Computed values

r²SCAN+rVV10 with HSE06 band edges gives a VB(010) contact on SrNiF6(11-20) (remark: this method failed a lab check: a barrier's change between two metals on one substrate) an electron Schottky barrier of 0.49 eV and a hole Schottky barrier of 3.35 eV.

r²SCAN with HSE06 band edges gives the c-BN(001)–LaIr2 interface (remark: this method failed its lab check) an electron Schottky barrier of 3.22 eV and a hole Schottky barrier of 2.56 eV.

r²SCAN with HSE06 band edges predicts that TiGe2 on Cd2SeTe(001) (remark: this method failed a lab check: a barrier's change between two contacts on one III–V crystal; this method failed a lab check: a barrier's change between two nitrides or other such compounds on Si or Ge) has an electron Schottky barrier of -0.06 eV and a hole Schottky barrier of 1.16 eV.

r²SCAN with hybrid band edges gives amorphous Al0.5La0.5O1.29N0.14 on GaN (remark: a learned potential made the glass; this method failed a lab check: barrier for electrons) a conduction-band edge of Al0.5La0.5O1.29N0.14 above that of GaN of 2.151 eV.